Computed values

Crystal; Symmetry; Case; Method; Work function [eV]; experiment
B1 thorium monocarbide; -; (100) surface, outermost layer ThC, subsurface ThC; DFT (r2SCAN); 2.86; -
Bi3Te4; R-3m; (10-11) surface, ending in Te over Bi, Te and Bi; r2SCAN+rVV10; 4.55; -
YMgGa; P-62m; (0001) surface, ending in Mg3Ga2 over Y3Ga; DFT (r2SCAN); 3.68; -
CaIrO3; Cmcm; (001) surface, ending in O over Ir; DFT (r2SCAN); 5.36; -
Ir₂ScY; P4/mmm; (100) surface, outermost layer a half-occupied layer of Ir, subsurface YSc; DFT (r2SCAN); 3.79; -
Nb₄Ta; I4/m; (121) surface, outermost layer Nb4Ta, subsurface Nb4Ta; DFT (r2SCAN); 4.62; -
C49 TiSi2; Cmcm; (110) surface, ending in Ti over Si; DFT (r2SCAN); 3.38; TiSi2 (Fddd): work function 3.95 eV
AlSiY; Cmcm; (130) surface, outermost layer Si, subsurface Y; DFT (r2SCAN); 3.92; -
MoSb₄V₄; I4/m; (110) surface, outermost layer Sb, subsurface V; DFT (r2SCAN); 4.47; -
BiIn₆; R3̄; (112̄0) surface, outermost layer a half-occupied layer of Bi, subsurface In; DFT (r2SCAN); 3.98; -
Nd2Ni2In; P4/mbm; (110) surface, ending in half a plane of In over Nd; DFT (r2SCAN); 3.56; -
Ba15SrCa4; P4/mmm; (100) surface, ending in Ba5SrCa4 over 10 Ba; DFT (r2SCAN); 2.51; -
Ca₂Ir₂Si; C2/c; (001) surface, outermost layer a half-occupied layer of Si, subsurface Ca; DFT (r2SCAN); 2.97; -
BaPt; P6₃/mmc; (0001) surface, outermost layer Ba, subsurface Pt; DFT (r2SCAN); 1.95; -
AgCu₄Sm; F4̄3m; (100) surface, outermost layer a half-occupied layer of Ag, subsurface 2 Cu; DFT (r2SCAN); 4.22; -
La21Mn8C12Sb7; Fm-3m; (100) surface, ending in 2 C over 4 La; DFT (r2SCAN); 2.84; -